Computed values

r2SCAN run on HP-bismuth oxide (space group P31c, trigonal), +1.6% (10-10) biaxial strain, out-of-plane dimension fixed finished: theoretical bandgap energy = 2.15 eV [observed: unstrained Bi2O3 (α, monoclinic, P21/c): band gap 2.8 eV]
HSE12s+SOC run on Al2CuNiCo (space group P3m1, trigonal) finished: theoretical bandgap energy = 0.00 eV